DFT results

Formula  Space group  Case  Functional  Remark  Result  lab value
AlCTaTi  P6₃mc  -  PBE  -  crystallographic density D_x 7.847 g/cm3; average nearest-neighbor distance 2.318 Å  -
ZrMo3N4  P2/m  -  PBE  -  crystallographic density D_x 8.521 g/cm3; average nearest-neighbor distance 2.189 Å; a-axis length 5.023 Å; b lattice parameter 2.928 Å; c-axis lattice parameter 5.764 Å; cell angle beta (conventional cell) 90.09 °  -
N₅W₃Zr₂  R3̄m  -  PBE  -  crystallographic density D_x 12.11 g/cm3; average nearest-neighbor distance 2.203 Å; a-axis length 3.249 Å; c-axis lattice parameter 36.17 Å; mean W-site bond distance (CN = 6) 2.183 Å  -
FeSi  Fm-3m  -  PBEsol  not the ground state  crystallographic density D_x 5.481 g/cm3; average nearest-neighbor distance 2.334 Å; a-axis length 4.668 Å; min. NN distance for Fe 2.334 Å  FeSi (P213): density = 6.1 g/cm³
Fe₃Sb  Pm3̄m  -  PBE  -  crystallographic density D_x 8.355 g/cm3; average nearest-neighbor distance 2.729 Å; a-axis length 3.860 Å; mean Sb-site bond distance (CN = 12) 2.729 Å  -
HfSi2  I4/mmm  -  r2SCAN  -  crystallographic density D_x 8.163 g/cm3; average nearest-neighbor distance 2.669 Å; a-axis length 3.253 Å; c-axis lattice parameter 9.023 Å; min. NN distance for Hf 2.841 Å  HfSi2 (C49, Cmcm): density = 8030 kg/m³
GaZn  P-6m2  -  PBEsol  -  crystallographic density D_x 6.920 g/cm3; average nearest-neighbor distance 2.725 Å; a-axis length 2.725 Å; c-axis lattice parameter 5.040 Å; mean Ga-site bond distance (CN = 12) 2.848 Å  -
AlGaO₆Y₂  P6̄m2  -  PBEsol  -  crystallographic density D_x 5.136 g/cm3; average nearest-neighbor distance 1.959 Å; a-axis length 3.478 Å; c-axis lattice parameter 11.44 Å; mean Y-site bond distance (CN = 6) 2.249 Å  -
Mo₃N₂Ta  C2/m  -  LDA  -  crystallographic density D_x 11.56 g/cm3; average nearest-neighbor distance 2.084 Å; a-axis length 9.034 Å; b lattice parameter 4.222 Å; c-axis lattice parameter 8.486 Å; cell angle beta (conventional cell) 118.1 °  -
MgSeSnTe  P6̄m2  -  r²SCAN+D3(BJ)  -  crystallographic density D_x 4.100 g/cm3; average nearest-neighbor distance 2.724 Å; a-axis length 4.465 Å; c-axis lattice parameter 16.40 Å; mean Mg-site bond distance (CN = 3) 2.691 Å  -
Mn₂Te₄Zn  Fd3̄m  (110) in-plane biaxial strain of +0.8%  PBE  -  crystallographic density D_x 5.950 g/cm3; average nearest-neighbor distance 2.705 Å; shortest Mn–neighbor distance in the first coordination shell 2.777 Å; first-shell Mn bond distance (max.) 2.788 Å; lattice strain Δd/d_0 of the (110) planes -0.725 %  -
Cu₂GeO₆Sn  R3  -  LDA  -  crystallographic density D_x 6.772 g/cm3; average nearest-neighbor distance 1.940 Å; a-axis length 5.098 Å; c-axis lattice parameter 13.54 Å; avg. 1NN shell distance (Cu site) 2.041 Å  -